According to r2SCAN, ordered Hg0.6Zn0.4S [No. 160] has a formation energy of -0.47 eV/atom.

At the LAK level, OsRbF6 [No. 166] shows a net magnetic moment of 0.38 μB/atom.

At the r2SCAN level, Sr2MgO2I2 [C2/m] (+2% biaxial strain in the (001) plane) shows an energy relative to the unstrained cell of 5.322 meV/atom and a mean in-plane stress, positive in tension of 1.695 GPa.

At the OFR2 level, Ga6Hg2CdHf3 [No. 12] shows a density of states within about 0.4 eV of the Fermi level of 0.330 states/eV per atom.

According to r²SCAN+rVV10, MoTiS2Se2 [No. 156] has a density of states within about 0.2 eV of the Fermi level of 0.251 states/eV per atom.

At the PET-OMat-S (machine-learned potential) level, PtRu5Al6 [Cmmm] shows a volume of 13.6 Å³/atom.

At the PET-MAD-S 1.6 (machine-learned potential) level, InAu6La2 [No. 225] shows a lowest optical phonon at the zone centre (negative if imaginary) of 30.35 cm⁻¹.

According to HSE06, YLa3O6 [R-3] has a calculated band gap of 5.25 eV.

According to rev-vdW-DF2, Sn2TiSSe5 [No. 156] (at the lattice parameters of HfSn2SSe5) (remark: doubtful: the gap is so narrow that the bands may be inverted) has a mean electron effective mass of 0.54 m_e.

At the r²SCAN+D3(BJ) level, VBaI4 [No. 10] shows a formation energy of -1.59 eV/atom.

According to GLLB-SC, C14H14N4O4 [No. 2] (at 4 GPa) (remark: doubtful) has a hole mass (harmonic mean over directions) of 6.279 m_e.

According to PET-OMat-S (machine-learned potential), Cr2NiIr5 [I4/mmm] has a formation energy of -0.16 eV/atom.

At the optB88-vdW level, Mo3Ti5C2N2 [No. 5] shows a calculated band gap of 0.00 eV.

According to rev-vdW-DF2, GaS [Cmcm] has a lattice constant a of 3.601 Å, a lattice constant b of 6.238 Å, a lattice constant c of 15.53 Å, a density of 3.876 g/cm³ and a mean distance to the nearest neighbour of 2.348 Å. As measured, GaS (P63/mmc) has a density of 3.86 g/cm³ (298 K).

At the PBEsol level, CuLi7 [No. 65] (sheared by +1.5% between the [010] and [100] axes) shows a density of states within about 0.2 eV of the Fermi level of 0.386 states/eV per atom, an energy relative to the unstrained cell of 0.143 meV/atom and a shear stress of 0.193 GPa.

At the PBEsol level, EuSrTi2O6 [I-42m] (+0.75% biaxial strain in the (001) plane) shows a net magnetic moment of 0.68 μB/atom.